First-principles data

We ran HSE06 on r2SCAN geometries on an O atom (bonded to 2 In and 2 Zn; 2.82 Å from the defect) at an O vacancy holding two H (charge +2; as one H on metal and a hydroxyl; the missing O was bonded to 4 In; nearest metals In at 2.2 Å, In at 2.2 Å, In at 2.5 Å, Zn at 3.0 Å and In at 3.1 Å) in amorphous InGaZnO_x (In/Ga/Zn molar ratio 2/1/3) (remark: such values missed their lab check; a learned potential made the glass; includes a lasting rearrangement of the glass) and found that its oxygen-17 quadrupolar coupling C_Q is 2.80 MHz.
We ran r²SCAN on an O atom (bonded to 3 Ga; 2.79 Å from the defect) at an O vacancy (charge +2; the missing O was bonded to 2 Ga; nearest metals Ga at 2.7 Å, Ga at 2.7 Å, Ga at 2.9 Å, Ga at 2.9 Å and Ga at 3.4 Å) in amorphous indium gallium oxide with an atomic In:Ga ratio of 1:5 (remark: such values missed their lab check; a learned potential made the glass; includes a lasting rearrangement of the glass) and found that its oxygen-17 quadrupolar coupling C_Q is 5.90 MHz and its asymmetry ηQ of the quadrupole coupling tensor is 0.53.
When an O atom (bonded to 3 In and 1 Ga at 1.89 to 2.44 Å) in amorphous indium gallium oxide with an atomic In:Ga ratio of 2:1 (defect-free quenched configuration #7) is calculated with LAK on r2SCAN geometries (remark: such values missed their lab check; a learned potential made the glass; the sign means little, as η is near 1), the oxygen-17 quadrupolar coupling C_Q is -2.29 MHz.
When an O atom (bonded to 4 In; 2.92 Å from the defect) at an O vacancy (charge +2; the missing O was bonded to 3 In; nearest metals In at 1.9 Å, In at 2.1 Å, In at 3.0 Å, In at 3.6 Å and In at 3.7 Å) in amorphous indium zinc oxide with an atomic In:Zn ratio of 5:1 is calculated with LAK on r2SCAN geometries (remark: such values missed their lab check; a learned potential made the glass; includes a lasting rearrangement of the glass), the oxygen-17 quadrupolar coupling C_Q is 1.69 MHz.
When an O atom (bonded to 1 Ga and 3 Zn; 3.51 Å from the defect) at an O vacancy (charge 0; the missing O was bonded to 1 Ga and 2 Zn; nearest metals Ga at 1.5 Å, Zn at 1.5 Å, Zn at 2.1 Å, Ga at 3.2 Å and Zn at 3.4 Å) in amorphous Ga-Zn oxide (Ga:Zn = 1:2) is calculated with r²SCAN (remark: such values missed their lab check; a learned potential made the glass), the oxygen-17 quadrupolar coupling C_Q is -2.44 MHz and the asymmetry ηQ of the quadrupole coupling tensor is 0.40.
We ran r²SCAN on an O atom (bonded to 2 In, 1 Ga and 1 Zn; to 2 In and 2 Zn without the defect; 2.61 Å from the defect) at an O vacancy holding one H (charge -1; as H on metal; the missing O was bonded to 2 In and 2 Zn; nearest metals In at 1.6 Å, In at 2.0 Å, Zn at 2.1 Å, Zn at 3.2 Å and Zn at 3.5 Å) in amorphous In-Ga-Zn oxide (In:Ga:Zn = 5:1:3) (remark: such values missed their lab check; a learned potential made the glass; metals trap two of the electrons, and in HSE06 such forms are almost never as stable as charge +1) and found that its oxygen-17 quadrupolar coupling C_Q is -1.53 MHz and its asymmetry ηQ of the quadrupole coupling tensor is 0.52.
When an O atom (bonded to 4 Zn at 1.94 to 2.02 Å) in amorphous gallium zinc oxide with an atomic Ga:Zn ratio of 1:5 (defect-free quenched configuration #3) is calculated with r2SCAN with semicore states (remark: such values missed their lab check; a learned potential made the glass), the oxygen-17 quadrupolar coupling C_Q is -1.29 MHz.
We ran r2SCAN with semicore states on an O atom (bonded to 1 In, 1 Ga and 2 Zn at 1.95 to 2.13 Å) in amorphous In-Ga-Zn oxide (In:Ga:Zn = 1:3:2) (defect-free, quenched sample 8) (remark: such values missed their lab check; a learned potential made the glass) and found that its oxygen-17 quadrupolar coupling C_Q is 2.61 MHz.
When an O atom (bonded to 1 In and 4 Zn; 2.50 Å from the defect) at an O vacancy holding one H (charge -1; as H on metal; the missing O was bonded to 4 Zn; nearest metals Zn at 1.7 Å, Zn at 1.8 Å, Zn at 1.9 Å, Zn at 2.1 Å and Zn at 3.2 Å) in amorphous indium zinc oxide with an atomic In:Zn ratio of 1:5 is calculated with LAK on r2SCAN geometries (remark: such values missed their lab check; a learned potential made the glass; it may ionize in a larger cell; metals trap two of the electrons, and in HSE06 such forms are almost never as stable as charge +1), the oxygen-17 quadrupolar coupling C_Q is -1.79 MHz.
We ran LAK on r2SCAN geometries on an O atom (bonded to 2 In and 2 Zn at 2.05 to 2.20 Å) in amorphous indium zinc oxide with an atomic In:Zn ratio of 1:2 (defect-free quenched configuration #3) (remark: such values missed their lab check; a learned potential made the glass) and found that its oxygen-17 quadrupolar coupling C_Q is 2.16 MHz.
We ran r²SCAN on an O atom (bonded to 1 Ga and 2 Zn; 2.38 Å from the defect) at an O vacancy (charge +2; the missing O was bonded to 2 Ga and 1 Zn; nearest metals Ga at 1.8 Å, Zn at 1.9 Å, Ga at 2.7 Å, In at 3.1 Å and Zn at 3.1 Å) in amorphous InGaZnO_x (In/Ga/Zn molar ratio 1/3/6) (remark: such values missed their lab check; a learned potential made the glass) and found that its oxygen-17 quadrupolar coupling C_Q is -4.38 MHz and its asymmetry ηQ of the quadrupole coupling tensor is 0.82.
We ran LAK on r2SCAN geometries on an O atom (bonded to 2 In and 1 Zn at 1.91 to 2.05 Å) in amorphous InGaZnO_x (In/Ga/Zn molar ratio 1/1/2) (defect-free quenched configuration #8) (remark: such values missed their lab check; a learned potential made the glass) and found that its oxygen-17 quadrupolar coupling C_Q is 5.09 MHz.
When an O atom (bonded to 2 Ga and 1 Zn; 3.93 Å from the defect) at interstitial H (charge -1; as H on metal; nearest metals Zn at 1.6 Å, Ga at 1.8 Å, Ga at 2.9 Å, Zn at 3.1 Å and Zn at 3.2 Å) in amorphous Ga-Zn oxide (Ga:Zn = 2:1) is calculated with r²SCAN (remark: such values missed their lab check; a learned potential made the glass; usually not the lowest form at this charge), the oxygen-17 quadrupolar coupling C_Q is 5.60 MHz and the asymmetry ηQ of the quadrupole coupling tensor is 0.24.
We ran r2SCAN with semicore states on an O atom (bonded to 2 In and 1 Ga at 1.84 to 2.16 Å) in amorphous InGaZnO_x (In/Ga/Zn molar ratio 3/2/1) (defect-free quenched configuration #7) (remark: such values missed their lab check; a learned potential made the glass) and found that its oxygen-17 quadrupolar coupling C_Q is 2.56 MHz.
When an O atom (bonded to 1 In, 1 Ga and 2 Zn; 2.96 Å from the defect) at an O vacancy holding one H (charge -1; as H on metal; the missing O was bonded to 3 In and 1 Zn; nearest metals In at 1.8 Å, In at 2.1 Å, Zn at 2.2 Å, In at 2.3 Å and Ga at 3.2 Å) in amorphous InGaZnO_x (In/Ga/Zn molar ratio 2/1/1) is calculated with r²SCAN (remark: such values missed their lab check; a learned potential made the glass; it may ionize in a larger cell; metals trap two of the electrons, and in HSE06 such forms are almost never as stable as charge +1), the oxygen-17 quadrupolar coupling C_Q is -2.80 MHz and the asymmetry ηQ of the quadrupole coupling tensor is 0.79.
When an O atom (bonded to 3 In and 1 Zn at 2.09 to 2.33 Å) in amorphous indium zinc oxide with an atomic In:Zn ratio of 2:1 (defect-free quenched configuration #8) is calculated with r2SCAN with semicore states (remark: such values missed their lab check; a learned potential made the glass), the oxygen-17 quadrupolar coupling C_Q is -3.12 MHz.
When an O atom (bonded to 2 In and 1 Zn; 3.51 Å from the defect) at interstitial H (charge +1; as a hydroxyl; nearest metals Zn at 2.5 Å, Ga at 2.5 Å, Zn at 2.5 Å, In at 2.7 Å and In at 2.7 Å) in amorphous In-Ga-Zn oxide (In:Ga:Zn = 2:1:2) is calculated with r²SCAN (remark: such values missed their lab check; a learned potential made the glass; includes a lasting rearrangement of the glass), the oxygen-17 quadrupolar coupling C_Q is 3.63 MHz and the asymmetry ηQ of the quadrupole coupling tensor is 0.34.
When an O atom (bonded to 3 In and 1 Ga; 3.64 Å from the defect) at an O vacancy holding two H (charge 0; as two H on metals; the missing O was bonded to 4 In; nearest metals In at 2.1 Å, In at 2.2 Å, In at 2.4 Å, In at 2.6 Å and In at 3.8 Å) in amorphous InGaZnO_x (In/Ga/Zn molar ratio 3/1/1) is calculated with r²SCAN (remark: such values missed their lab check; a learned potential made the glass; the structure isn't a minimum in HSE06), the oxygen-17 quadrupolar coupling C_Q is 2.11 MHz and the asymmetry ηQ of the quadrupole coupling tensor is 0.78.
When an O atom (bonded to 1 In and 2 Ga at 1.83 to 2.20 Å) in amorphous indium gallium oxide with an atomic In:Ga ratio of 1:2 (defect-free quenched configuration #7) is calculated with r2SCAN with semicore states (remark: such values missed their lab check; a learned potential made the glass), the oxygen-17 quadrupolar coupling C_Q is 5.41 MHz.
When an O atom (bonded to 3 Ga; to 1 In and 2 Ga without the defect; 2.79 Å from the defect) at interstitial H (charge -1; as a hydroxyl; nearest metals Ga at 2.3 Å, Ga at 2.5 Å, Ga at 2.5 Å, Ga at 2.6 Å and Ga at 2.7 Å) in amorphous InGaZnO_x (In/Ga/Zn molar ratio 1/4/1) is calculated with LAK on r2SCAN geometries (remark: such values missed their lab check; a learned potential made the glass; it may ionize in a larger cell; metals trap two of the electrons, and in HSE06 such forms are almost never as stable as charge +1), the oxygen-17 quadrupolar coupling C_Q is 5.11 MHz.
We ran HSE06 on r2SCAN geometries on an O atom (bonded to 1 In, 1 Ga and 2 Zn; 3.76 Å from the defect) at interstitial H (charge -1; as a hydroxyl; nearest metals Zn at 2.3 Å, In at 2.5 Å, Ga at 2.8 Å, In at 3.0 Å and Zn at 3.2 Å) in amorphous InGaZnO_x (In/Ga/Zn molar ratio 5/1/6) (remark: such values missed their lab check; a learned potential made the glass; it may ionize in a larger cell; metals trap two of the electrons, and in HSE06 such forms are almost never as stable as charge +1; includes a lasting rearrangement of the glass; the sign means little, as η is near 1) and found that its oxygen-17 quadrupolar coupling C_Q is 2.16 MHz.
We ran r²SCAN on an O atom (bonded to 4 In; 3.41 Å from the defect) at an O vacancy holding two H (charge 0; as two H on metals; the missing O was bonded to 3 In; nearest metals In at 2.2 Å, In at 2.3 Å, In at 2.4 Å, In at 3.2 Å and In at 3.2 Å) in In2O3 in the amorphous phase (remark: such values missed their lab check; a learned potential made the glass) and found that its oxygen-17 quadrupolar coupling C_Q is -3.01 MHz and its asymmetry ηQ of the quadrupole coupling tensor is 0.52.
When an O atom (bonded to 3 Ga at 1.87 to 1.94 Å) in amorphous gallium zinc oxide with an atomic Ga:Zn ratio of 5:1 (defect-free quenched configuration #4) is calculated with r2SCAN with semicore states (remark: such values missed their lab check; a learned potential made the glass), the oxygen-17 quadrupolar coupling C_Q is 5.29 MHz.
When an O atom (of a hydroxyl; neighbours Ga at 2.03 Å (which has 6 O), Zn at 2.12 Å (5 O), In at 2.20 Å (6 O); H at 1.008 Å; 1.01 Å from the defect) at interstitial H (charge -1; as a hydroxyl; nearest metals Zn at 2.3 Å, Zn at 2.4 Å, In at 2.6 Å, Ga at 2.6 Å and Ga at 2.7 Å) in amorphous InGaZnO_x (In/Ga/Zn molar ratio 2/3/1) is calculated with LAK on r2SCAN geometries (remark: such values missed their lab check; a learned potential made the glass; metals trap two of the electrons, and in HSE06 such forms are almost never as stable as charge +1; includes a lasting rearrangement of the glass), the oxygen-17 quadrupolar coupling C_Q is -3.87 MHz and the asymmetry ηQ of the quadrupole coupling tensor is 0.48.